| compound | symmetry | system | method | remark | substitution energy E_sub [eV] |
|---|---|---|---|---|---|
| HfZr2GeO8 | Pm, monoclinic | Sc-for-Zr substitution (Sc_Zr) (site 1 of 2), 1/4 substitution | MACE-MPA-0 (machine-learned potential) | doubtful | 1.44 |
| Hf3Rh3Si2Ge | P3, trigonal | Ga-for-Si substitution (Ga_Si) (next to 3 Hf and 6 Rh), 1/6 substitution | LDA | doubtful: it includes the strain energy of another functional's geometry | 0.76 |
| GaAl2N3 | P3m1, trigonal | Si-for-Al substitution (Si_Al) (site 2 of 2), 1/8 substitution | PBE+D3(BJ) | doubtful: it includes the strain energy of another functional's geometry | 2.31 |
| zirconium orthogermanate | P4/nbm, tetragonal | In-for-Ge substitution (In_Ge), 1/4 substitution | r2SCAN | - | 2.59 |
| La2Sb2TeS | P4/nmm | Br substituting for S, 1 in 4 | PBE | doubtful | 0.40 |
| ordered Mg0.5Zn0.5O | Cm, monoclinic | La-for-Mg substitution (La_Mg) (site 2 of 3), 1/6 substitution | LDA | - | 0.42 |
| Ga2Al3P5 | Cm | Si substituting for Ga, 1 in 6 | PET-MAD-S 1.6 (machine-learned potential) | - | 0.70 |
| HfNi2Si2 | I4/mmm, tetragonal | Bi-for-Si substitution (Bi_Si), 1/10 substitution | r²SCAN+rVV10 | - | 3.41 |
| AlVC2 | R3m | Pb substituting for Al, 1 in 7 | LDA | doubtful: it includes the strain energy of another functional's geometry | 3.13 |
| carbon | Fd-3m, cubic | B at a substitutional site (B_C), 1/54 substitution | LDA | doubtful: it includes the strain energy of another functional's geometry | 1.19 |
| ordered Si0.5Ge0.5 | R3m, rhombohedral | Ga-for-Si substitution (Ga_Si) (next to 1 Ge and 3 Si), biaxial ε∥ = +0.5% in (0001) ({111} in cubic indices), 1/16 substitution | PBE | doubtful: it includes the strain energy of another functional's geometry | 0.37 |
| LiC | Immm, orthorhombic | Na-for-Li substitution (Na_Li), 1/16 substitution | PBEsol | - | 0.76 |
| ordered InSe0.5S0.5 | R3m, rhombohedral | As-for-S substitution (As_S) (site 1 of 2), 1/8 substitution | MACE-MPA-0+D3(BJ) (machine-learned potential) | - | 1.45 |
| Mn5Si3-type pentamolybdenum trisilicide | - | Cr-for-Mo substitution (Cr_Mo) (15-fold site), 1/20 substitution | PBE | - | 0.50 |
| L10 NiCu | - | Au-for-Cu substitution (Au_Cu), 1/16 substitution | PET-OMat-S (machine-learned potential) | - | 0.22 |
| chalcopyrite lithium gallium ditelluride | - | Ge-for-Ga substitution (Ge_Ga), 1/10 substitution | r2SCAN | - | 1.60 |
| Mo4Se5Te3 | P3m1 | S substituting for Se (site 2 of 5), 1 in 15 | PBEsol | doubtful: it includes the strain energy of another functional's geometry | -0.56 |
| SnPtS2Se2 | Pm, monoclinic | In-for-Sn substitution (In_Sn), 1/4 substitution | PET-MAD-S 1.6 (machine-learned potential) | doubtful: it includes the strain energy of another functional's geometry | 0.19 |
| PtCuAl4 | R-3m, rhombohedral | Sn-for-Al substitution (Sn_Al) (10-fold site), 1/16 substitution | PBEsol | - | 0.35 |
| K2PtC2 | P-3m1, trigonal | Cu-for-Pt substitution (Cu_Pt), 1/6 substitution | PBEsol | doubtful | 1.39 |
| ordered Ga0.5Al0.5Sb0.25As0.75 | C2, monoclinic | Cd-for-Al substitution (Cd_Al) (next to 4 As), 1/12 substitution | MACE-MPA-0 (machine-learned potential) | - | 0.56 |
| H4CoO2Cl2 | C2/m | Ni substituting for Co, 1 in 4 | PBEsol | - | -0.07 |
| Sr2TiNbO6 | I4/m | La substituting for Sr, 1 in 6 | SCAN | doubtful: it includes the strain energy of another functional's geometry | -0.09 |
| Li2Mg3As2S | P4/mmm, tetragonal | I-for-S substitution (I_S), 1/4 substitution | PBE | doubtful | 1.73 |